Within DFT (r2SCAN), Sc8Zr (Fmm2) is found to have a C11 of 84.2 GPa, a C12 of 41.0 GPa, a C13 of 50.3 GPa, a C22 of 82.5 GPa, a C23 of 52.4 GPa and a C33 of 70.5 GPa.
monoclinic Ag(C4H4N2)(NO2) (C2/c) was studied in hybrid DFT (HSE06), where its computed band gap equals 2.89 eV.
Within hybrid DFT (HSE06), monoclinic Eu(OH)2·H2O (P21/m) is found to have a computed band gap of 1.74 eV.
rhombohedral Ca2Pt6SiB (R-3m) was studied in DFT (r2SCAN), where its imaginary dielectric function ε_2 (interband only) at 3 eV equals 11 and its imaginary dielectric function ε_2 (interband only) at 5 eV equals 5.8.
Within DFT (r2SCAN), tetragonal Ca2CuZn3Ge4 (P-4m2) is found to have an imaginary dielectric function ε_2 (interband only) at 3 eV of 21 and an imaginary dielectric function ε_2 (interband only) at 5 eV of 7.7.
monoclinic Y4ZnSeS2 (P2/m) was studied in DFT (r2SCAN), where its intraband plasma frequency equals 2.88 eV, its rms electron group velocity at E_F equals 4.54 ×10⁵ m/s, its product of electrical resistivity ρ and carrier mean free path λ equals 28.3 ×10⁻¹⁶ Ω m², its ω_p,min equals 2.59 eV, its maximum Drude plasma frequency equals 3.32 eV and its ρ × λ (best axis) equals 23.1 ×10⁻¹⁶ Ω m².
Within DFT (r2SCAN), orthorhombic UCrC2 (Pnma) is found to have a crystal density of 11.1 g/cm³.
Within DFT (r2SCAN), Sr2CuRhO6 (I4/m) is found to have a lightness (L*) of 66, a redness (a*) of 2, a CIE b* of 33 and a chroma C* of 33.
Within DFT (r2SCAN), tetragonal La2Au4ZnAl3 (P-4m2) is found to have an absorption cross section per unit volume of a small sphere in water from 400 to 700 nm of 26 μm²/μm³ and an absorption cross section per unit volume of a small sphere in water from 700 to 1350 nm of 5.4 μm²/μm³.
Within hybrid DFT (HSE06), monoclinic RbEuPSe4 (P21/m) is found to have a computed band gap of 1.55 eV.
Within hybrid DFT (HSE06), orthorhombic LiTl2NbS4 (Fddd) is found to have a computed band gap of 2.82 eV.
Within DFT (r2SCAN), orthorhombic VMnPd4 (Pmmm) is found to have a fractional change in magnetic moment per fractional change in volume of 0.94 and a bulk modulus B of 161 GPa.
cubic Ir2CuSn (Fm-3m) was studied in DFT (r2SCAN), where its bare conduction-electron plasma energy E_p equals 5.72 eV, its energy of the lowest plasmon mode equals 20.79 eV, its localized surface plasmon resonance quality factor −ε_1/ε_2 at 633 nm equals 0.05, its solar-weighted absorptance of an optically thick sample equals 44 %, its luminous transmittance of a 10 nm thick film equals 28 % and its average interband ε₂ between 800 and 2500 nm equals 19.
Within r²SCAN+rVV10, Ca2AsBr (C2/c) is found to have an As 4s orbital occupancy per atom of 1.8, an occupied As 4s band center relative to the valence band maximum of -9.10 eV, an As 4p orbital occupancy per atom of 5.0, an occupied As 4p band center relative to the valence band maximum of -0.93 eV, a Br 4p orbital occupancy per atom of 5.7 and an occupied Br 4p band center relative to the valence band maximum of -4.67 eV.
NiRhPt2 (Cmmm) was studied in DFT (r2SCAN), where its average QTAIM atomic volume of Ni equals 10.2 Å3, its average QTAIM atomic volume of Rh equals 13.5 Å3 and its average QTAIM atomic volume of Pt equals 16.1 Å3.
triclinic NaIn2TiBr6 (P-1) was studied in hybrid DFT (HSE06), where its computed band gap equals 2.26 eV.
orthorhombic SrIrIn2Ga2 (Pmma) was studied in DFT (r2SCAN), where its average QTAIM atomic volume of Sr equals 19.4 Å3, its average QTAIM atomic volume of Ir equals 24.3 Å3, its average QTAIM atomic volume of In equals 25.6 Å3 and its average QTAIM atomic volume of Ga equals 17.6 Å3.
tetragonal CdMnGa4S8 (P-4) was studied in r²SCAN shifted to the HSE06 gap, where its direct absorption onset at α = 1 μm⁻¹ equals 3.53 eV, its computed excess of the optical onset over the energy gap equals 0.17 eV, its direct absorption onset at α = 10 μm⁻¹ equals 4.19 eV, its direct contribution to the absorption coefficient at 589 nm equals 0.00 per μm and its ideal PCE at 0.5 μm absorber thickness (direct transitions only) equals 1.3 %.
Within DFT (r2SCAN), Zr3Pd4Ge4 (Immm) is found to have a G of 74.5 GPa, a Young modulus of 193 GPa, a ν of 0.30, a crystal density of 8.77 g/cm³, a bulk modulus B of 160 GPa and an elastic anisotropy index Aᵁ of 0.12.
monoclinic Ni5(Se2O5)2(HSeO3)2Cl4 (C2/c) was studied in r²SCAN+U, where its width of the fully spin-polarized energy window below the VBM equals 0.22 eV and its opposite-spin conduction band edge above the CBM equals 0.12 eV.
Pd12Cu6Al (R-3) was studied in DFT (r2SCAN), where its electronic density of states at the Fermi level N(E_F) equals 0.63 per eV per atom.
tetragonal BaAc2Mn2O7 (I4/mmm) was studied in r²SCAN+U, where its real part of the dielectric constant at a wavelength of 633 nm equals 1.3 and its imaginary part of the dielectric constant at a wavelength of 633 nm equals 2.0.
monoclinic ScPd8Ga2 (C2/m) was studied in DFT (r2SCAN), where its EFG tensor eigenvalue V_zz for Sc equals -0.72 ×10²¹ V/m², its EFG asymmetry parameter η at the Sc site equals 0.54, its modulus of the scandium nuclear quadrupole coupling e²Qq/h equals 3.85 MHz, its highest Sc NQR frequency equals 0.800 MHz, its EFG tensor eigenvalue V_zz for Ga equals -3.64 ×10²¹ V/m² and its EFG asymmetry parameter η at the Ga site equals 0.89.
Within DFT (r2SCAN), monoclinic LaMg3Ir (P21/m) is found to have an electronic density of states at the Fermi level N(E_F) of 0.50 per eV per atom.
Within DFT (r2SCAN), orthorhombic Ti3Rh2Cu (Cmmm) is found to have a 3d-projected local density of states at the Fermi level per eV per titanium atom of 0.92, a 4d-projected local density of states at the Fermi level per eV per rhodium atom of 0.46 and a 3d-projected local density of states at the Fermi level per eV per copper atom of 0.098.
Within r²SCAN+rVV10, trigonal Cs3RbMg2Cl8 (P-3m1) is found to have an average QTAIM atomic volume of Cs of 42.2 Å3, an average QTAIM atomic volume of Rb of 25.2 Å3, an average QTAIM atomic volume of Mg of 5.9 Å3 and an average QTAIM atomic volume of Cl of 40.1 Å3.
hexagonal CaLaPd4Ga2 (P-6m2) was studied in DFT (r2SCAN), where its absorption cross section per unit volume of a small sphere in water from 400 to 700 nm equals 27 μm²/μm³ and its absorption cross section per unit volume of a small sphere in water from 700 to 1350 nm equals 5.8 μm²/μm³.
Within hybrid DFT (HSE06), Ca2BrCl3 (R-3m) is found to have a computed minimum direct band gap of 6.21 eV and a computed electronic band gap E_g with SOC included of 6.16 eV.
Within r²SCAN+U shifted to the HSE06 gap, rhombohedral Na2Ni(CO3)2 (R-3) is found to have a static index of refraction (electronic only) of 1.65, an electronic contribution to the dielectric constant of 2.72, a real part of the complex refractive index at 589 nm of 1.67, a Δn (long-wavelength limit) of 0.187, a Δn at 589 nm of 0.199 and an Abbe number of 52.
Within DFT (r2SCAN), tetragonal Mn2PdAu9 (P4/mmm) is found to have a distance between the nearest manganese and gold atoms of 2.84 Å, a shortest Au–Au bond length of 2.87 Å and a distance between the nearest palladium and gold atoms of 2.88 Å.
Within DFT (r2SCAN), corundum-type rhodium sesquioxide is found to have a G of 112 GPa, a Young modulus of 293 GPa, a ν of 0.31, a crystal density of 7.97 g/cm³, a bulk modulus B of 250 GPa and an elastic anisotropy index Aᵁ of 0.71. Measurements on Rh2O3 (R-3c) find a density of 8.2 g/cm³ (rhombohedral).
Within r²SCAN shifted to the HSE06 gap, monoclinic K3(S2O7)(HSO4) (P21/c) is found to have a static index of refraction (electronic only) of 1.53, an electronic contribution to the dielectric constant of 2.35, a real part of the complex refractive index at 589 nm of 1.54, a Δn (long-wavelength limit) of 0.015, a Δn at 589 nm of 0.016 and an Abbe number of 83.